Simulation summary

Within r2SCAN, InCo5Sc2B2 in P4/mbm is found to have a second-order elastic constant C11 of 297 GPa, a second-order elastic constant C12 of 108 GPa, a second-order elastic constant C13 of 103 GPa, a second-order elastic constant C33 of 305 GPa, a second-order elastic constant C44 of 114 GPa and a second-order elastic constant C66 of 101 GPa.